First-principles data

Ge3As2P [C2/m, No. 12] was studied in r2SCAN+rVV10, where its theoretical electronic band gap of an unsupported layer equals 1.89 eV.
Within r2SCAN+rVV10, ZrSr2N2 [P-3m1, No. 164] is found to have a theoretical electronic band gap of an unsupported layer of 0.00 eV.
Within r2SCAN+D4, UBr3F [C2/m, No. 12] is found to have a theoretical electronic band gap of an unsupported layer of 1.18 eV.
Within r2SCAN+rVV10, Er2AsCl2 [P-3m1, No. 164] (orbitals: As Cl Er) (remark: 4f levels left out) is found to have a theoretical electronic band gap of an unsupported layer of 0.00 eV.